Computed values

the reaction SiHCl3* → SiHCl2* + Cl* on Si-terminated NiSi2(111) precovered with 1.7 PF3 per nm², 1.15 nm² cell by r²SCAN+rVV10//rev-vdW-DF2 (remark: not checked against measurements; an adsorbed state may be short-lived) => surface reaction energy ΔE, each adsorbate in its own cell -1.20 eV
reaction AlH2(Cp)* → AlH2* + (Cp)* on Al/Cu-terminated η2-CuAl(001) (axes b < c < a) by r²SCAN+rVV10//rev-vdW-DF2 (remark: this method puts whole depositions too far uphill) => surface reaction energy ΔE, each adsorbate in its own cell -0.03 eV
amorphous Si2N2O terminated with 1.7 NH2, 3.4 OH and 3.4 NH groups per nm², etch step (*NH)2(*O)Si(OH) + HF(g) + HF(g) → (*NH)(*O)SiF(OH) + *NH2 + HF(g) (HF breaking the Si-N back bond, with a second HF as the proton's relay), 1.18 nm² slab cell, reaction at the Si with starting bonds of 1.62 and 1.66 Å to O and 1.70 and 1.73 Å to N, of which the 1.73 Å one is cleaved by r²SCAN+rVV10 (remark: not checked against measurements; its edge-sharing tetrahedra may be unusually reactive; one patch of a glass that a learned potential made; one site of one small amorphous model; the surface is metastable, as it has a lower form) => E_rxn (non-interacting products minus non-interacting reactants) -1.28 eV, ΔE (separated reactants → adsorbed products) -1.85 eV, energy required to desorb the volatile reaction product 0.57 eV
a-Hf2Si2O5N2, reaction Hf-N + H2 → Hf-H + H-N of one molecule with one Hf-N bond, on average for 3 bonds taken as representative by PBE0-D3(BJ) on r²SCAN+rVV10 geometries (remark: the same calculation in r2SCAN+rVV10 missed its lab check on reaction energies; a learned potential made the glass; the search is unsure in glasses with a metal; at some sites the attacked bond doesn't fully break; the product is barely a minimum; at some sites the search may have missed a lower form; at some sites it includes a lasting rearrangement of the glass) => energy of the product minus that of the free molecule plus the empty glass 1.54 eV
the reaction N2O* → NO* + N* on Mo(110) precovered with 1.8 CH2CHCHCH2 per nm², 1.12 nm² cell by r²SCAN+rVV10//rev-vdW-DF2 (remark: not checked against measurements; the layer rearranges into a higher form than its reference, and a lower one may exist; an adsorbed state may be short-lived; it may split as it lands; the layer rearranges into a lower form than its reference; the layer has a lower arrangement that the search missed) => surface reaction energy ΔE, each adsorbate in its own cell -2.54 eV
the reaction CCHCHCHC* → CHCHCHC* + C* on Mo/Si-terminated tetragonal MoSi2(110) by optB88-vdW//rev-vdW-DF2 (remark: not checked against measurements) => surface reaction energy ΔE, each adsorbate in its own cell 0.07 eV
MoO2(HBr)(NH)Br* dissociation to MoO2(NH)Br* + HBr* on β-Mo2N(001) (Mo/N termination) by optB88-vdW//rev-vdW-DF2 (remark: this method puts whole depositions too far uphill; the program warned about an electronic state) => surface reaction energy ΔE, each adsorbate in its own cell -0.18 eV
reaction Mo((CH3)3CN)2(N(CH3)2)2* → Mo((CH3)3CN)2(N(CH3)2)* + N(CH3)2* on Si-terminated Mo3Si(110) by r²SCAN+rVV10//rev-vdW-DF2 (remark: this method puts whole depositions too far uphill) => surface reaction energy ΔE, each adsorbate in its own cell -0.68 eV